| Formula | Space group | System | Method | Remark | Result |
|---|---|---|---|---|---|
| gaseous Ru(C6H6)⁺ | - | doublet, cation of: (benzene)ruthenium | ωB97X-D3(BJ) | - | Hirshfeld charge on Ru 0.56 e; Hirshfeld charge on the benzene ligand 0.44 e; net Hirshfeld spin population at the Ru site 0.91; Hirshfeld spin population on the benzene ligand 0.09 |
| Mn adatom on Ru(0001) | - | - | transition-state theory on RPBE with r2SCAN+rVV10's prefactor | the same calculation in r2SCAN+rVV10 missed its lab check on barriers | hop frequency per pathway in the easiest direction at 25 °C 4.9e+09 s⁻¹; hop frequency per pathway in the easiest direction at 100 °C 1.7e+10 s⁻¹; hop frequency per pathway in the easiest direction at 250 °C 6.8e+10 s⁻¹ |
| gas-phase reaction [Zr(vinyl)4]2 → 2 Zr(vinyl)4 | - | - | a collision-limit estimate on r2SCAN-D4//PBE0-D3(BJ) | not checked against measurements; at the collision or kT/h limit | log₁₀ of the upper-bound high-pressure-limit rate coefficient in s⁻¹ at 200 °C 13.0 |
| gas-phase reaction ZnCl(OiPr) → ZnCl(OH) + propene | - | - | PBE0-D3(BJ) | not checked against measurements | one-step enthalpic barrier at 298 K 242.6 kJ mol⁻¹; single-step entropy of activation, ΔS‡, at 298 K and 1 bar 15 J/(mol K) |
| Al(C2H5)I/Al3Ta(110) (Al-terminated) | - | - | rev-vdW-DF2 | - | Bader charge on the adsorbate (net) -0.28 e; ΔΦ (after minus before adsorption) at one adsorbate per 1.4 nm² 0.08 eV; highest-frequency harmonic mode of the adsorbate 2981 cm-1 |
| pair of neutral Ga and Y atoms in vacuum | - | lowest-energy state found, with respect to the isolated atoms | scalar-relativistic MP2 | not checked against measurements | interatomic potential energy U(r) at r = 0.9 Å 215.0 eV; interatomic potential energy U(r) at r = 1 Å 138.9 eV; interatomic potential energy U(r) at r = 1.1 Å 91.30 eV; interatomic potential energy U(r) at r = 1.2 Å 60.45 eV; interatomic potential energy U(r) at r = 1.3 Å 40.20 eV; interatomic potential energy U(r) at r = 1.4 Å 26.86 eV |
| a-InGaZnO (In:Ga:Zn = 2:1:2) | - | In atom (with a share of the trapped electrons; neighbours O at 2.11, 2.18, 2.34 and 2.39 Å; nearest metal Ga at 2.70 Å; 2.01 Å from the defect) at an O vacancy (charge 0; the missing O was bonded to 3 In and 1 Ga; nearest metals Ga at 1.8 Å, In at 2.0 Å, In at 2.4 Å, In at 2.5 Å and Ga at 3.5 Å) | HSE06 on r2SCAN geometries | such values missed their lab check, which had only other elements; a learned potential made the glass | ¹¹⁵In C_Q -326 MHz; EFG asymmetry parameter η 0.21 |
| am-SiO2 with a surface OH concentration of 4.1 per nm² | - | Hf atom (in C3H9HfNO; bonded to O and N, and to 2 O of the surface) of the adsorbed product of the step (O)2Hf(NEtMe)2* + H2O → (O)2Hf(NEtMe)(OH)* + HNEtMe (earlier: Hf(NEtMe)4 binds at O-H and loses NEtMe as HNEtMe, then the grafted group loses NEtMe as HNEtMe to another O-H), adsorbed at a surface density of 0.69 × 10¹⁴ per cm² | r2SCAN ΔSCF on r2SCAN+rVV10 geometries | not checked against measurements; one small patch, and a learned potential made the glass; the surface is metastable, as it has a lower form; the product may have lower forms; less sure for a transition metal in a compound | chemical shift of the Hf 4f7/2 binding energy relative to hafnium bonded to 4 nitrogen atoms in gaseous tetrakis(ethylmethylamido)hafnium 1.97 eV; initial-state part of the Hf 4f7/2 shift (relative to Hf bonded to 4 N in gaseous Hf(NEtMe)4) 1.91 eV; final-state (screening) part of the Hf 4f7/2 shift (relative to Hf bonded to 4 N in gaseous Hf(NEtMe)4) 0.06 eV |
| wurtzite AlN with Sc on 16.7% of the cation sites | - | (0001) film at -3% biaxial strain, one quasi-random Al40Sc8N48 cell | r2SCAN+rVV10 | this method missed its lab check | electronic dielectric constant in the basal plane 4.56; ε∞,∥ 4.79 |
| gaseous SiH2BrI | - | name: bromoiodosilane | ωB97X-D3(BJ) | - | H-Si-I bond angle 109 ° |
| Ca and Hf co-doped wurtzite AlN (16.7% and 16.7% of cation sites, respectively) | - | (0001) film, biaxial strain ε = -3%, one quasi-random cation arrangement in an Al32Ca8Hf8N48 cell | r2SCAN+rVV10 | not checked against measurements | lattice parameter a 3.199 angstrom; unit-cell parameter c 5.292 angstrom |
| amorphous InGaZnO4 of low density (5.24 g/cm³) | - | Zn atom (bonded to 4 O at 1.93 to 2.11 Å), defect-free, quenched sample 8 | r2SCAN meta-GGA | such values missed their lab check; a learned potential made the glass | C_Q(⁶⁷Zn) 18.0 MHz; EFG asymmetry parameter η 0.36 |
| TaF3 adsorbed on Si-terminated TaSi2(10-12) | - | - | detailed balance with unit sticking on RPBE//rev-vdW-DF2 | the same calculation in rev-vdW-DF2 missed its lab check on binding energies; some starts fell apart, so it may be short-lived | log10 k_des(200 °C) in s⁻¹ -5.5; log10 k_des(300 °C) in s⁻¹ -1.6; log10 k_des(400 °C) in s⁻¹ 1.1 |
| ion-pair production in the gas phase (e + SbH2(SH) → SbH(SH)⁺ + H⁻ + e) | - | - | B2GP-PLYP-D3(BJ)//ωB97X-D3(BJ) | not checked against measurements | thermodynamic threshold (T = 0 K) 9.79 eV |
| the reaction TiBr3* → TiBr2* + Br* on Si-terminated C54-TiSi2(111) | - | - | optB88-vdW//rev-vdW-DF2 | the same calculation in rev-vdW-DF2 missed its lab check | transition-state energy relative to the adsorbed reactant 0.08 eV |
| amorphous In-Ga-Zn oxide (In:Ga:Zn = 4:2:3) | - | O atom (bonded to 1 In, 1 Ga and 2 Zn; 2.94 Å from the defect) at an O vacancy holding two H (charge +2; as one H on metal and a hydroxyl; the missing O was bonded to 2 In and 2 Ga; nearest metals Ga at 1.8 Å, Ga at 2.2 Å, In at 2.4 Å, In at 2.5 Å and Zn at 3.5 Å) | LAK on r2SCAN geometries | such values missed their lab check; a learned potential made the glass | C_Q(¹⁷O) 4.62 MHz |
| bare molybdenum(110) | - | reaction Mo(PhEt)2 → C16H19Mo* + H* (by C-H scission; Mo(PhEt)2 = bis(ethylbenzene)molybdenum) at a full inhibitor layer of ethanol (bound by EtOH → C2H5O* + ½ H2; 5.9 per nm²), cell footprint 1.54 nm² | rev-vdW-DF2//r2SCAN+rVV10 | not checked against measurements; an unconfirmed saddle | energy of the transition state with respect to the separated reactants 0.92 eV; ΔE‡ (from the adsorbed state) 1.35 eV; change in transition-state energy due to the inhibitor (inhibited − uninhibited, most favorable site on each) 4.01 eV |
| clean monoclinic HfO2(-111) surface | - | surface Hf atom (bonded to 6 O, and to F of the adsorbate; 0.9 Å below the adsorbate-free surface's top heavy atom; one of 2 alike) beside intact adsorbed octafluorocyclobutane, adsorbed at a surface density of 0.76 × 10¹⁴ per cm² | r2SCAN ΔSCF on r2SCAN+rVV10 geometries | its lab check passed, but had no case like this; less sure for a transition metal in a compound | ΔBE(Hf 4f7/2) vs. the substrate peak -0.04 eV; initial-state Hf 4f7/2 chemical shift referenced to the substrate signal -0.19 eV; relaxation contribution to the Hf 4f7/2 chemical shift with respect to the substrate peak 0.15 eV |
| the gas-phase dissociative electron attachment e⁻ + AuI2 → AuI + I⁻ | - | - | PBE0-D3(BJ)//ωB97X-D3(BJ) | not checked against measurements; includes a large, rough spin-orbit shift | thermodynamic threshold (T = 0 K) -0.91 eV |
| gas-phase dissociation ZrCl3(acac) → ZrCl2(acac) + Cl | - | acac: acetylacetonato | r2SCAN-D4//ωB97X-D3(BJ) | not checked against measurements | bond strength (BDE, 0 K) 4.11 eV |
| appearance of Cl⁺ from gaseous AlCl3(OH2) under electron impact (co-products: AlCl2(OH2) + 2 e⁻) | - | - | r2SCAN-D4//ωB97X-D3(BJ) | not checked against measurements | thermodynamic threshold (T = 0 K) 18.17 eV |
| wurtzite GaN with La on 8.33% of the cation sites | - | (0001) film at +2% biaxial strain, one quasi-random Ga44La4N48 cell | r2SCAN meta-GGA | not checked against measurements | ε11^S (static, ⊥ c) 11.94; κ33 (static, fixed strain) 12.79 |
| a-InGaZnO (In:Ga:Zn = 1:1:2) | - | O atom (bonded to 2 Ga and 1 Zn; 2.65 Å from the defect) at interstitial H (charge -1; as a hydroxyl; nearest metals Zn at 2.4 Å, Zn at 2.4 Å, Zn at 2.5 Å, Ga at 2.8 Å and In at 3.0 Å) | r2SCAN meta-GGA | not checked against measurements; a learned potential made the glass; it may ionize in a larger cell; metals trap two of the electrons, and in HSE06 such forms are almost never as stable as charge +1; without the cell's charged background, about 0.2 eV higher per unit of positive charge; with the core hole its sign may differ | initial-state oxygen 1s core-electron binding energy minus its mean value in the film without defects -0.32 eV; change in the atom's initial-state O 1s binding energy on introducing the defect -0.08 eV |
| CoSi2 | Fm-3m | CaF2 prototype, tensile axis ∥ [100], constant hydrostatic P = 8 GPa, other σij relaxed, σ = ε = 0 under pressure alone | r2SCAN meta-GGA | run without spin, though a magnetic state lies lower at the highest stress; past the first instability in r2SCAN | lateral strain ε_lat normal to the plane containing the load axis and [010] at 45% longitudinal tensile strain -9.8 %; lateral strain ε_lat normal to the plane containing the load axis and [010] at 47.5% longitudinal tensile strain -10.0 %; lateral strain ε_lat normal to the plane containing the load axis and [010] at 50% longitudinal tensile strain -10.2 %; lateral strain ε_lat normal to the plane containing the load axis and [010] at 52.5% longitudinal tensile strain -10.4 %; lateral strain ε_lat normal to the plane containing the load axis and [010] at 55% longitudinal tensile strain -10.6 %; lateral strain ε_lat normal to the plane containing the load axis and [010] at 57.5% longitudinal tensile strain -10.8 % |
| the gas-phase dissociative electron attachment e⁻ + CH2FCHF2 → CH2FCHF⁻ (as loosely held pieces) + F | - | parent molecule: 1,1,2-trifluoroethane | PBE0-D3(BJ)//ωB97X-D3(BJ) | not checked against measurements | thermodynamic threshold (T = 0 K) 3.00 eV |
| clean monoclinic ZrO2(-111) surface | - | Hf atom (in C9H24HfN3; bonded to 3 N, and to 3 O of the surface) of the adsorbed product of the step Hf(NEtMe)4 → Hf(NEtMe)3* + NEtMe*, adsorbed at a surface density of 0.75 × 10¹⁴ per cm² | r2SCAN on r2SCAN+rVV10 geometries | the product may have lower forms | Bader effective charge of hafnium in the ground state 2.49 e; net Bader charge of the core-ionized hafnium atom, core-hole charge included 2.54 e; increase in the adsorbate's Bader electron population with the core hole (an overestimate of the charge transfer) 0.40 |
| clean NiAl(110) surface after uptake of 4.3 Cl atoms/nm² | - | simulation cell with a 0.92 nm² cross-section parallel to the surface | r2SCAN+rVV10 | - | mean net atomic charge (Bader) before modification, surface Ni that gains 1 added Cl neighbors -1.81 e; Q_Bader (mean, after modification) of surface Ni bonded to 1 added Cl -1.48 e; mean Ni–Al back-bond length before modification, for back bonds that stay intact, surface Ni bonded to 1 of the added Cl 2.448 angstrom; mean Ni–Al back-bond length after modification, intact back bonds of surface Ni bonded to 1 added Cl 2.466 angstrom |
| a free-standing (110) film of 14 cation layers cut from zinc blende (F-43m) ZnO | - | indexed on a 4.5 × 4.5 × 4.5 Å cell, bare | r2SCAN on r2SCAN+rVV10 geometries | not checked against measurements | surface energy (mean of both faces) 1.15 J/m²; energy difference ΔE relative to the bulk P63mc wurtzite polymorph 167.7 meV per cation; energy of the crystal that it was cut from relative to the bulk wurtzite (P63mc) phase 17.6 meV per cation; unsigned vacuum potential jump ΔV_vac between opposite faces 0.00 eV |
| pair of neutral Fe and Lu atoms in vacuum | - | lowest-lying state found, taken as positive with the positive pole at Lu | scalar-relativistic r2SCAN | - | net electric dipole at a pair distance of 0.3 Å 0.00 D; net electric dipole at a pair distance of 0.35 Å 0.67 D; net electric dipole at a pair distance of 0.4 Å 0.15 D; net electric dipole at a pair distance of 0.45 Å -1.80 D; net electric dipole at a pair distance of 0.5 Å 0.19 D; net electric dipole at a pair distance of 0.6 Å 0.81 D |
| ion-pair production in the gas phase (e + MoF3Cl3 → MoF2Cl3⁺ + F⁻ + e) | - | - | PBE0-D3(BJ)//ωB97X-D3(BJ) | not checked against measurements | thermodynamic threshold (T = 0 K) 9.05 eV |
| LuSi | Cmcm | monocrystalline with (100) top facet, current flow along [001], zero surface specularity | r2SCAN + a Boltzmann size-effect model | not checked against measurements; its bulk resistivity comes from a calculation that missed its lab check | resistivity of a 5 nm wide square wire at 295 K 16.9 μΩ·cm; resistivity of a 10 nm wide square wire at 295 K 13.1 μΩ·cm; resistivity of a 20 nm wide square wire at 295 K 11.1 μΩ·cm |
| the gas-phase dissociative ionization e⁻ + NHCl → NCl⁺ + H + 2 e⁻ | - | - | B2GP-PLYP-D3(BJ)//ωB97X-D3(BJ) | not checked against measurements | thermodynamic threshold (T = 0 K) 14.07 eV |